Computed values

compound & space group & case & method & remark & result \\
\hline
(11-20)-oriented In2BAs3 surface & P3m1 & t_film = 6.1 Å & PBE+D3(BJ) & - & CBM depth below vacuum 4.25 eV \\
Y2Sc2AlN5 & Cm & Pb substituting for Sc (site 1 of 2), 16.7% Pb & vdW-DF-cx & - & total magnetization of the cell 1 μB; maximum spin magnetic moment on a single atom 0.179 μB \\
MoGeSi & I4mm & (110) surface, 6.9 Å film & PBEsol & - & surface energy σ 2.16 J/m² \\
SnMoS4 & C2/m & sheet, 1 layer & PBE+D3(BJ) & - & WF 5.85 eV \\
LiPbOI & C2/m & - & PBE & - & average volume per atom 26.3 A^3/atom \\
CdAuP3 & C2/m & - & LAK & - & density of states N(E) averaged over approximately EF ± 0.4 eV 0.218 states/eV per atom \\
Ge2RhVTe6 & - & two-dimensional crystal & optB88-vdW & - & magnetic moment per atom 0.20 μ_B/atom \\
YNiAl & P-62m & - & r2SCAN & - & density of states N(E) averaged over approximately EF ± 0.4 eV 0.695 states/eV per atom \\
(001)-oriented HfZrO4 surface & P21/c & t_film = 8.0 Å & PBEsol & - & average nearest-neighbor distance ⟨dNN⟩ 2.011 Å; slab thickness between the outermost nuclei 6.850 Å; shortest interatomic distance d_min 1.949 Å \\
In2GaAl2As5 & Cm & - & PBE+D3 & - & calculated VBM–CBM gap 0.52 eV \\
(100)-oriented β-NaFeO2-type ZnGeN2 surface & - & t_film = 8.2 Å & LDA & - & CBM depth below vacuum 4.48 eV \\
B2 IrAl & Pm-3m & neutral vacancy on the Al sublattice (V_Al), supercell size: 32 atoms, chemical potential limit: Al-rich & LAK & doubtful: it includes the strain energy of another functional's geometry & formation enthalpy 1.60 eV \\
GaAlPSb & Pmm2 & neutral antisite Sb on the Ga sublattice (Sb_Ga), 32-atom supercell, elemental reference states & PBEsol & - & formation enthalpy 1.62 eV \\
AlB2 & P6/mmm & - & WC & - & density of states N(E) averaged over approximately EF ± 0.2 eV 0.124 states/eV per atom \\
(110)-oriented TaRuNiAl surface & P4mm & t_film = 6.3 Å & PBEsol & - & density of states N(E) averaged over approximately EF ± 0.2 eV 0.816 states/eV per atom \\
Sn6SiGeO16 & Pmmm & - & rigid-ion Morse (force field) & - & shear modulus (VRH average) 118.7 GPa; aggregate Young's modulus Y (VRH) 303.2 GPa; maximum zone-centre vibrational frequency of the computational cell 920.1 cm-1; mixing enthalpy with respect to Immm Sn3GeO8 and Immm Sn3SiO8 0.933 meV per atom \\